DFT results

rhombohedral Zr4S3OH4Br4 (R3m) | rMS-RPBEl (remark: doubtful: it includes the strain energy of another functional's geometry) | mixing energy relative to ZrSHBr and ZrOHBr in the R3m structure: -3.965 meV/atom
monoclinic Zr2SOH2Br2 (Pm) | SevenNet-l3i5+D3(BJ) (machine-learned potential) | mixing energy relative to ZrSHBr and ZrOHBr in the R3m structure: -1.925 meV/atom